First-principles data

LaAsO4 (lanthanum orthoarsenate) (I4_1/amd, #141)
functional: HSE
formation energy: -2.49 eV/atom
observed: LaAsO4 (P21/c): formation enthalpy = -1556.9 kJ/mol (298 K)

Mg2TiB6 (magnesium titanium boride) (P6/mmm, #191)
functional: r²SCAN
bulk modulus: 178 GPa

MgIn2SnN4 (magnesium indium tin nitride) (Pmn2_1, #31), donors: 5, acceptors: 5, bias: 0.3
functional: HSE06 with spin-orbit coupling
calculated excess of its least direct gap over that gap: 0.00 eV
density-of-states mass of the n side's electrons: 0.16 mₑ

MgZn2O3 (Cmc21)
functional: r²SCAN
magnetic moment: 0.00 μB/atom